Formula  Case  Functional  Remark  Result
the gas-phase abstraction Rh(EtCp)(cod) + H → Rh(cyclo[C(CH2CH2)CHCHCHCH])(cod) + H2  cod: 1,5-cyclooctadiene  transition-state theory with Eckart tunneling on ωB97M-V//ωB97X-D3(BJ)  not checked against measurements  log10 of the rate constant in cm³ molecule⁻¹ s⁻¹ (100 °C, high-pressure limit) -16.0; log10 of the rate constant in cm³ molecule⁻¹ s⁻¹ (200 °C, high-pressure limit) -15.0; log10 of the rate constant in cm³ molecule⁻¹ s⁻¹ (300 °C, high-pressure limit) -14.2; log10 of the rate constant in cm³ molecule⁻¹ s⁻¹ (400 °C, high-pressure limit) -13.7
the gas-phase ligand exchange HfCl4 + GeH4 → HfHCl3 + GeH3Cl  -  transition-state theory with Eckart tunneling on CCSD(T)//ωB97X-D3(BJ)  not checked against measurements; its basis overbinds saddles with such heavy atoms, so the barrier is probably too low  log10 of the rate constant in cm³ molecule⁻¹ s⁻¹ (100 °C, high-pressure limit) -34.0; log10 of the rate constant in cm³ molecule⁻¹ s⁻¹ (200 °C, high-pressure limit) -29.5; log10 of the rate constant in cm³ molecule⁻¹ s⁻¹ (300 °C, high-pressure limit) -26.6; log10 of the rate constant in cm³ molecule⁻¹ s⁻¹ (400 °C, high-pressure limit) -24.5
homogeneous gas-phase protolytic reaction between Ta(CH3)Cl2F2 and HF producing TaCl2F3 and CH4  -  transition-state theory with Eckart tunneling on r²SCAN-D4//ωB97X-D3(BJ)  the same calculation in ωB97M-V missed its lab check on rates  log10 of the rate constant in cm³ molecule⁻¹ s⁻¹ (100 °C, high-pressure limit) -13.7; log10 of the rate constant in cm³ molecule⁻¹ s⁻¹ (200 °C, high-pressure limit) -13.7; log10 of the rate constant in cm³ molecule⁻¹ s⁻¹ (300 °C, high-pressure limit) -13.7; log10 of the rate constant in cm³ molecule⁻¹ s⁻¹ (400 °C, high-pressure limit) -13.6
protolytic cleavage of a ligand from RhCl(CO)2 by CH3C(O)OH yielding Rh(CH3C(O)O)(CO)2 and HCl in the gas phase  -  transition-state theory with Eckart tunneling on CCSD(T)//ωB97X-D3(BJ)  the same calculation in ωB97M-V missed its lab check on rates; overstated, as the saddle lies below the reactants; its basis overbinds saddles with such heavy atoms, so the barrier is probably too low  log10 of the rate constant in cm³ molecule⁻¹ s⁻¹ (100 °C, high-pressure limit) -11.8; log10 of the rate constant in cm³ molecule⁻¹ s⁻¹ (200 °C, high-pressure limit) -12.5; log10 of the rate constant in cm³ molecule⁻¹ s⁻¹ (300 °C, high-pressure limit) -13.0; log10 of the rate constant in cm³ molecule⁻¹ s⁻¹ (400 °C, high-pressure limit) -13.3
gas-phase reaction Cu(acac)2 + Cl → Cu(CH3C(O)CHC(CH2)O)(acac) + HCl  acac: acetylacetonate  transition-state theory with Eckart tunneling on PBE0-D3(BJ)//ωB97X-D3(BJ)  not checked against measurements  log10 of the rate constant in cm³ molecule⁻¹ s⁻¹ (100 °C, high-pressure limit) -9.4; log10 of the rate constant in cm³ molecule⁻¹ s⁻¹ (200 °C, high-pressure limit) -9.4; log10 of the rate constant in cm³ molecule⁻¹ s⁻¹ (300 °C, high-pressure limit) -9.4; log10 of the rate constant in cm³ molecule⁻¹ s⁻¹ (400 °C, high-pressure limit) -9.4
the gas-phase ligand exchange TaI5 + SiCl4 → TaClI4 + SiCl3I  -  transition-state theory with Eckart tunneling on ωB97M-V//ωB97X-D3(BJ)  not checked against measurements  log10 of the rate constant in cm³ molecule⁻¹ s⁻¹ (100 °C, high-pressure limit) -29.0; log10 of the rate constant in cm³ molecule⁻¹ s⁻¹ (200 °C, high-pressure limit) -26.1; log10 of the rate constant in cm³ molecule⁻¹ s⁻¹ (300 °C, high-pressure limit) -24.2; log10 of the rate constant in cm³ molecule⁻¹ s⁻¹ (400 °C, high-pressure limit) -22.9
the gas-phase ligand exchange Nb(CH3)3F2 + Al(CH3)3 → Nb(CH3)4F + Al(CH3)2F  -  transition-state theory with Eckart tunneling on ωB97M-V//ωB97X-D3(BJ)  not checked against measurements  log10 of the rate constant in cm³ molecule⁻¹ s⁻¹ (100 °C, high-pressure limit) -17.7; log10 of the rate constant in cm³ molecule⁻¹ s⁻¹ (200 °C, high-pressure limit) -17.1; log10 of the rate constant in cm³ molecule⁻¹ s⁻¹ (300 °C, high-pressure limit) -16.7; log10 of the rate constant in cm³ molecule⁻¹ s⁻¹ (400 °C, high-pressure limit) -16.4
homogeneous gas-phase protolytic reaction between VOCl3 and CH3OH producing VO(CH3O)Cl2 and HCl  -  transition-state theory with Eckart tunneling on ωB97M-V//ωB97X-D3(BJ)  this method missed its lab check on rates  log10 of the rate constant in cm³ molecule⁻¹ s⁻¹ (100 °C, high-pressure limit) -19.5; log10 of the rate constant in cm³ molecule⁻¹ s⁻¹ (200 °C, high-pressure limit) -18.4; log10 of the rate constant in cm³ molecule⁻¹ s⁻¹ (300 °C, high-pressure limit) -17.6; log10 of the rate constant in cm³ molecule⁻¹ s⁻¹ (400 °C, high-pressure limit) -17.0
gas-phase oxidative addition Mo(EtCp)2 + Si2H6 → Mo(EtCp)2(SiH3)2  -  transition-state theory with Eckart tunneling on r²SCAN-D4//ωB97X-D3(BJ)  the same calculation in ωB97M-V missed its lab check on rates; needs a change of spin, so may be far slower; may be far slower at low pressure; a path in another spin may be far faster  log10 of the rate constant in cm³ molecule⁻¹ s⁻¹ (100 °C, triplet path, high-pressure limit) -20.4; log10 of the rate constant in cm³ molecule⁻¹ s⁻¹ (200 °C, triplet path, high-pressure limit) -19.3; log10 of the rate constant in cm³ molecule⁻¹ s⁻¹ (300 °C, triplet path, high-pressure limit) -18.5; log10 of the rate constant in cm³ molecule⁻¹ s⁻¹ (400 °C, triplet path, high-pressure limit) -18.0
the gas-phase silylation VCl4 + SiH2Cl2 → V(SiHCl2)Cl3 + HCl  -  transition-state theory with Eckart tunneling on PBE0-D3(BJ)//ωB97X-D3(BJ)  not checked against measurements; spin-contaminated  log10 of the rate constant in cm³ molecule⁻¹ s⁻¹ (100 °C, high-pressure limit) -33.8; log10 of the rate constant in cm³ molecule⁻¹ s⁻¹ (200 °C, high-pressure limit) -29.7; log10 of the rate constant in cm³ molecule⁻¹ s⁻¹ (300 °C, high-pressure limit) -26.9; log10 of the rate constant in cm³ molecule⁻¹ s⁻¹ (400 °C, high-pressure limit) -24.9
homogeneous gas-phase protolytic reaction between BH(CH3)2 and H2 producing BH2CH3 and CH4  -  transition-state theory with Eckart tunneling on PBE0-D3(BJ)//ωB97X-D3(BJ)  the same calculation in ωB97M-V missed its lab check on rates  log10 of the rate constant in cm³ molecule⁻¹ s⁻¹ (100 °C, high-pressure limit) -23.7; log10 of the rate constant in cm³ molecule⁻¹ s⁻¹ (200 °C, high-pressure limit) -21.4; log10 of the rate constant in cm³ molecule⁻¹ s⁻¹ (300 °C, high-pressure limit) -19.8; log10 of the rate constant in cm³ molecule⁻¹ s⁻¹ (400 °C, high-pressure limit) -18.7
the gas-phase protolysis Rh(EtCp)(cod) + CH3OH → Rh(CH3O)(cod) + EtCpH  EtCpH: 1-ethylcyclopentadiene, cod: 1,5-cyclooctadiene  transition-state theory with Eckart tunneling on ωB97M-V//ωB97X-D3(BJ)  this method missed its lab check on rates  log10 of the rate constant in cm³ molecule⁻¹ s⁻¹ (100 °C, high-pressure limit) -31.4; log10 of the rate constant in cm³ molecule⁻¹ s⁻¹ (200 °C, high-pressure limit) -27.5; log10 of the rate constant in cm³ molecule⁻¹ s⁻¹ (300 °C, high-pressure limit) -25.2; log10 of the rate constant in cm³ molecule⁻¹ s⁻¹ (400 °C, high-pressure limit) -23.6